compound & space group & theory & energy relative to the I212121 order [meV/atom] \\
\hline
GeSSe & Cc & DFT-LDA & 0.277 \\